* insertion reaction of AlCl with the H₃Si–SnH₃ σ bond: HSE06 (PySCF) E(TS) − E(separated reactants) for insertion 69.57 kJ/mol, reaction energy E_rxn -83.37 kJ/mol, singlet–triplet splitting of the attacking species 269.79 kJ/mol
* insertion reaction of Ga(OH) with the H₃Si–SnH₃ σ bond: MP2 (Psi4) E(TS) − E(separated reactants) for insertion 127.54 kJ/mol, reaction energy E_rxn -36.42 kJ/mol, singlet–triplet splitting of the attacking species 347.91 kJ/mol
* insertion reaction of SiHF with the H₃Si–SiH₂OH σ bond: CCSD(T) at the basis limit E(TS) − E(separated reactants) for insertion 9.23 kJ/mol, reaction energy E_rxn -179.27 kJ/mol, singlet–triplet splitting of the attacking species 167.30 kJ/mol
* the insertion of CCl(SH) into H3C-GeH3: r2SCAN (PySCF) E(TS) − E(separated reactants) for insertion 81.59 kJ/mol, reaction energy E_rxn -236.21 kJ/mol, singlet–triplet splitting of the attacking species 62.53 kJ/mol
* insertion reaction of SiH(OH) with the H₃Si–SiH₂OH σ bond: OrbMol (a learned potential, on PBE0 structures) E(TS) − E(separated reactants) for insertion 13.41 kJ/mol, reaction energy E_rxn -154.74 kJ/mol, singlet–triplet splitting of the attacking species 178.46 kJ/mol
* insertion reaction of As(NH₂) with the H₃Si–SiH₃ σ bond: OrbMol (a learned potential, on PBE0 structures) E(TS) − E(separated reactants) for insertion 29.95 kJ/mol, reaction energy E_rxn -185.69 kJ/mol, singlet–triplet splitting of the attacking species -11.80 kJ/mol
* insertion reaction of SiHCl with the H₃C–SnH₃ σ bond: OrbMol (a learned potential, on PBE0 structures) E(TS) − E(separated reactants) for insertion 31.46 kJ/mol, reaction energy E_rxn -221.17 kJ/mol, singlet–triplet splitting of the attacking species 157.89 kJ/mol
* insertion reaction of AlF with the H₃Sn–SnH₃ σ bond: CCSD(T) (PySCF, jul-cc-pV(D+d)Z) E(TS) − E(separated reactants) for insertion 104.69 kJ/mol, reaction energy E_rxn -47.75 kJ/mol, singlet–triplet splitting of the attacking species 317.12 kJ/mol
* SiHCl + H₃Si–F insertion reaction: OrbMol (a learned potential, on PBE0 structures) E(TS) − E(separated reactants) for insertion 24.65 kJ/mol, reaction energy E_rxn -183.12 kJ/mol
* the insertion of SiH(OH) into H3Si-SnH3: HSE06 (Psi4) E(TS) − E(separated reactants) for insertion 8.98 kJ/mol, reaction energy E_rxn -172.75 kJ/mol, singlet–triplet splitting of the attacking species 140.61 kJ/mol
* insertion reaction of Al(SH) with the H₃Si–SiH₃ σ bond: OrbMol (a learned potential, on PBE0 structures) E(TS) − E(separated reactants) for insertion 120.98 kJ/mol, singlet–triplet splitting of the attacking species 131.48 kJ/mol
* the insertion of AlH into H3Sn-OH: HSE06 (PySCF) E(TS) − E(separated reactants) for insertion -45.46 kJ/mol, reaction energy E_rxn -280.84 kJ/mol
* insertion reaction of SiHCl with the H₃Si–SiH₂OH σ bond: OrbMol (a learned potential, on PBE0 structures) E(TS) − E(separated reactants) for insertion 8.56 kJ/mol, reaction energy E_rxn -178.94 kJ/mol, singlet–triplet splitting of the attacking species 157.89 kJ/mol
* the insertion of CHCl into H3Si-SiH2OH: OrbMol (a learned potential, on PBE0 structures) E(TS) − E(separated reactants) for insertion -24.27 kJ/mol, reaction energy E_rxn -408.89 kJ/mol, singlet–triplet splitting of the attacking species 23.38 kJ/mol
* the insertion of AlBr into H3C-SiH3: CCSD(T) at the basis limit E(TS) − E(separated reactants) for insertion 175.55 kJ/mol, reaction energy E_rxn -70.52 kJ/mol, singlet–triplet splitting of the attacking species 277.34 kJ/mol
* the insertion of SiHF into H3C-SiH3: OrbMol (a learned potential, on PBE0 structures) E(TS) − E(separated reactants) for insertion 72.06 kJ/mol, singlet–triplet splitting of the attacking species 179.26 kJ/mol
* insertion reaction of GeH₂ with the H₃Si–SiH₃ σ bond: CCSD(T) at the basis limit E(TS) − E(separated reactants) for insertion 13.25 kJ/mol, reaction energy E_rxn -182.39 kJ/mol, singlet–triplet splitting of the attacking species 112.28 kJ/mol
* insertion reaction of AlF with the H₃Si–SnH₃ σ bond: ωB97M-V (PySCF) E(TS) − E(separated reactants) for insertion 118.04 kJ/mol, reaction energy E_rxn -48.20 kJ/mol, singlet–triplet splitting of the attacking species 357.28 kJ/mol
* insertion reaction of GeCl(NH₂) with the H₃C–SiH₃ σ bond: OrbMol (a learned potential, on PBE0 structures) E(TS) − E(separated reactants) for insertion 176.72 kJ/mol, reaction energy E_rxn -39.31 kJ/mol
* insertion reaction of Al(CH₃) with the H₃C–SiH₃ σ bond: CCSD(T) at the basis limit E(TS) − E(separated reactants) for insertion 129.60 kJ/mol, reaction energy E_rxn -110.22 kJ/mol, singlet–triplet splitting of the attacking species 205.22 kJ/mol
* the insertion of GeCl2 into H3C-SiH3: OrbMol (a learned potential, on PBE0 structures) E(TS) − E(separated reactants) for insertion 157.73 kJ/mol, reaction energy E_rxn -59.61 kJ/mol
* insertion reaction of CBrI with the H₃C–SnH₃ σ bond: OrbMol (a learned potential, on PBE0 structures) E(TS) − E(separated reactants) for insertion 25.52 kJ/mol, reaction energy E_rxn -312.72 kJ/mol, singlet–triplet splitting of the attacking species 50.51 kJ/mol
* AlCl + ClH₂Si–Cl insertion reaction: OrbMol (a learned potential, on PBE0 structures) E(TS) − E(separated reactants) for insertion 78.34 kJ/mol, reaction energy E_rxn -109.11 kJ/mol
* insertion reaction of BCl with the H₃C–SiH₃ σ bond: MP2 (PySCF) E(TS) − E(separated reactants) for insertion 87.23 kJ/mol, reaction energy E_rxn -259.09 kJ/mol, singlet–triplet splitting of the attacking species 217.95 kJ/mol
* insertion reaction of Al(CH₃) with the H₃C–SiH₂Cl σ bond: CCSD(T) (PySCF, basis: jun-cc-pV(T+d)Z) E(TS) − E(separated reactants) for insertion 114.90 kJ/mol, reaction energy E_rxn -94.08 kJ/mol, singlet–triplet splitting of the attacking species 200.24 kJ/mol
* insertion reaction of GeH₂ with the H₃C–SiH₃ σ bond: CCSD(T) (Psi4, jul-cc-pV(D+d)Z) E(TS) − E(separated reactants) for insertion 92.57 kJ/mol, reaction energy E_rxn -138.44 kJ/mol, singlet–triplet splitting of the attacking species 103.64 kJ/mol
* the insertion of CHF into H3C-SnH3: OrbMol (a learned potential, on PBE0 structures) E(TS) − E(separated reactants) for insertion 3.65 kJ/mol, reaction energy E_rxn -325.30 kJ/mol, singlet–triplet splitting of the attacking species 65.71 kJ/mol
* insertion reaction of CClBr with the H₃Si–SiH₃ σ bond: OrbMol (a learned potential, on PBE0 structures) E(TS) − E(separated reactants) for insertion 9.37 kJ/mol, reaction energy E_rxn -325.21 kJ/mol, singlet–triplet splitting of the attacking species 76.16 kJ/mol
* insertion reaction of BCl with the H₃Si–GeH₃ σ bond: HSE06 (PySCF) E(TS) − E(separated reactants) for insertion 30.48 kJ/mol, reaction energy E_rxn -229.20 kJ/mol, singlet–triplet splitting of the attacking species 203.46 kJ/mol
* insertion reaction of Al(NH₂) with the H₃C–SiH₃ σ bond: OrbMol (a learned potential, on PBE0 structures) E(TS) − E(separated reactants) for insertion 160.59 kJ/mol, reaction energy E_rxn -87.18 kJ/mol, singlet–triplet splitting of the attacking species 130.87 kJ/mol
* the insertion of Al(NH2) into H3Si-SiH3: MP2 (PySCF) E(TS) − E(separated reactants) for insertion 122.75 kJ/mol, reaction energy E_rxn -98.03 kJ/mol, singlet–triplet splitting of the attacking species 227.74 kJ/mol
* insertion reaction of AlCl with the H₃Si–SiH₂OH σ bond: CCSD(T) at the basis limit E(TS) − E(separated reactants) for insertion 96.13 kJ/mol, reaction energy E_rxn -61.36 kJ/mol, singlet–triplet splitting of the attacking species 290.86 kJ/mol